Computed values

crystal & case & theory & remark & ⁷¹Ga quadrupole coupling C_Q (eQV_zz/h) [MHz] & quadrupolar asymmetry parameter η$_Q$ \\
\hline
a-InGaZnO$_4$ (low density, 5.24 g/cc) & Ga atom (bonded to 4 O at 1.80 to 1.93 Å), sample 3, generated by quenching, no defect introduced & r2SCAN meta-GGA & such values missed their lab check; a learned potential made the glass & 19.2 & 0.79 \\